Simulation summary

compound  symmetry  system  theory  result  measured
GeNCl  Pmn2$_{1}$  -  r2SCAN+D4  density 3.54 g/cm³  -
CmAsTe  I4/mmm  -  r2SCAN+rVV10  density 9.68 g/cm³; energy above competing phases 65 meV/atom; cohesive energy 4.47 eV/atom; states at Fermi level 0.35 per eV per atom  -
LiVI$_{3}$  R3c  -  r2SCAN+rVV10  density 4.97 g/cm³; energy above competing phases 60 meV/atom; cohesive energy 3.18 eV/atom  -
UPtAs  P6$_{3}$mc  -  r2SCAN  density 13.35 g/cm³; energy above competing phases 13 meV/atom; cohesive energy 5.67 eV/atom; states at Fermi level 0.53 per eV per atom  -
Re$_{2}$Rh$_{2}$Ir  Cmcm  -  r2SCAN  density 18.19 g/cm³; cohesive energy 6.84 eV/atom; states at Fermi level 0.68 per eV per atom  -
MnAl2O4 spinel  Fd-3m  -  PBE  density 4.08 g/cm³; energy above competing phases -6 meV/atom; cohesive energy 5.86 eV/atom  density = 4.03 g/cm³ (galaxite)
Tl$_{2}$Pb$_{2}$Se$_{3}$  R$\bar{3}$m  spin-unpolarized  r2SCAN+rVV10  density 8.39 g/cm³; cohesive energy 3.28 eV/atom  -
4H-BaMnO$_{3}$  P6$_{3}$/mmc  -  PBE  density 6.19 g/cm³; energy above competing phases 30 meV/atom; cohesive energy 5.32 eV/atom  BaMnO3 (β, hexagonal, P63/mmc): density = 6.07 g/cm³ (pycnometry)
Zn$_{4}$TlP$_{3}$  P4/mmm  -  r2SCAN  density 5.83 g/cm³; cohesive energy 2.45 eV/atom  -
WO$_{3}$  Pnma  -  r2SCAN+rVV10  density 7.86 g/cm³; energy above competing phases 72 meV/atom; cohesive energy 6.50 eV/atom  WO3 (P21/c): density = 7.16 g/cm³ (specific gravity), cohesive energy = 2439.8 kJ/mol (standard enthalpy of atomisation at 298 K)
Be2(BO3)F  R32  -  r2SCAN  density 2.24 g/cm³; energy above competing phases -73 meV/atom; cohesive energy 6.32 eV/atom  -
Mn$_{2}$V$_{3}$O$_{8}$  R$\bar{3}$  -  r2SCAN  density 4.43 g/cm³; energy above competing phases 87 meV/atom; cohesive energy 5.70 eV/atom  -